Simulation summary

crystal	system	theory	remark	specific resistance added to the clean boundary's [fΩ m²]	specific resistance [fΩ m²]	mean electron reflection probability [%]	Landauer conductance per area [×10¹⁵ S/m²]
Mg at the Σ = 9 (114)[1-10] symmetric tilt grain boundary in bcc Mo	substitutional (Mo replaced), solute loading 4.75 atoms per nm²	r2SCAN + Landauer transport	this method missed its lab check on pure metals' clean boundaries; may not be converged	0.25	1.14	58.4	0.5117
W at the Σ9 (221)[1-10] symmetric tilt grain boundary in fcc Cu	substitutional (Cu replaced), solute loading 5.21 atoms per nm²	PBEsol + Landauer transport	the same calculation in r2SCAN missed its lab check on pure metals' clean boundaries; may not be converged	0.879	1.13	56.2	0.4995